DFT results

compound, symmetry, system, theory, median group velocity of heat-carrying phonons along the direction of lowest thermal conductivity [km s⁻¹], τ_median of heat carriers along the axis of smallest κ [ps]
cesium nickel palladium fluoride (CsNiPdF₅), "Imma, #74", at T = 300 K, r2SCAN+U, 1.1, 0.90